First-principles data

* Al substituting for In, with H added, near the a-Al$_{2}$O$_{3}$/a-In$_{3}$GaZn$_{2}$O$_{8}$ interface, at a depth of 2.3 Å in amorphous In$_{3}$GaZn$_{2}$O$_{8}$ from interface 1: TASK (remark: one site in one model; a metastable level in HSE06; the glass itself may hold the carrier; the same calculation in HSE06 missed its lab check) transition level above valence band of amorphous In3GaZn2O8 (0/-1) 1.83 eV
* EtSH adsorbed on β-Si3N4(0001) with 6.0 OH and 6.0 NH per nm², coverage 0.67 per nm², intact: HSE06-D3//r2SCAN+rVV10 (remark: not checked against measurements; the surface is metastable, as it has a lower form) adsorption energy (negative if bound) -0.55 eV
* Si$_{0.5}$Ge$_{0.5}$(100)-(2×1) with one H per dimer atom, etch step (*Ge)(*Si)SiF2 + HF(g) + H2O(g) → (*Si)SiF3 + *GeH + H2O(g) (HF breaking the Si-Ge back bond, with H2O as the proton's relay; once the site has reacted with 1 HF), site where one silicon atom initially binds F, F, Si and Ge at 1.60, 1.60, 2.35 and 2.38 Å respectively, in-plane cell area 1.22 nm²: HSE06-D3(BJ)//r2SCAN+rVV10 (remark: r2SCAN+rVV10 missed its lab check on barriers; a lower path may exist; one random arrangement of the alloy) activation barrier (from the adsorbed state) 1.27 eV, transition-state energy (relative to the separated reactants) 0.54 eV, reverse barrier (from the adsorbed products) 1.46 eV
* clean TiN(100) surface, surface N atom (bonded to 5 Ti, and to Al of the adsorbate; 0.1 Å above the adsorbate-free surface's top heavy atom) beside intact adsorbed AlMe2Cl, adsorption density 0.86 nm⁻²: RPBE ΔSCF on r2SCAN+rVV10 geometries (remark: its lab check passed, but had no case like this) core-level N 1s binding energy (from the Fermi level, calibrated to one measured line) 397.19 eV, core-level N 1s binding-energy shift (relative to the substrate's own line) -0.03 eV
* bixbyite diindium trioxide, nitrogen interstitial (N$_\text{i}$), minimum-energy geometry along the jump path: HSE (remark: a rival form or path lies close; not checked against measurements) lowest principal value of the elastic dipole (positive if it expands the crystal) (charge +3, Fermi level at the valence band top) 16.3 eV, middle principal value of the elastic dipole (positive if it expands the crystal) (charge +3, Fermi level at the valence band top) 19.4 eV, highest principal value of the elastic dipole (positive if it expands the crystal) (charge +3, Fermi level at the valence band top) 21.4 eV
* wurtzite GaN (P63mc), Sn on Ga's site next to a vacancy of Ga, charge -1, spin 1/2, about C1 symmetry, nucleus: Sn with 4 N at 1.96 to 2.11 Å, part of the defect, 4.63 Å from the atom with the most spin: DD-PBE0 on HSE06 geometries net spin on the atom (in its Voronoi cell) 0.000 electrons
* the reaction Al(C2H5)(Cp)* → Al(C2H5)* + (Cp)* on Al-terminated Al3Ti(110): rev-vdW-DF2 (remark: this method missed its lab check; the saddle has no imaginary mode on a rigid slab) activation barrier from the adsorbed reactant 0.19 eV
* O vacancy in the interface region of SiO$_{2}$ on Si(001), model 2, within a-SiO$_{2}$, 0.2 Å beyond interface 1, first shell of 2 Si: TASK (remark: one site in one model; one charge is only metastable; not converged with the cell's size; the same calculation in HSE06 missed its lab check) transition level above valence band of Si (+2/+1) -0.60 eV, transition level above valence band of Si (+2/0) -1.49 eV